Simulation summary

C2NO2Y6 (No. 12)
functional: DFT-r2SCAN
reflectance at 450 nm: 24 %
reflectance at 550 nm: 29 %
reflectance at 633 nm: 29 %
reflectance at 650 nm: 28 %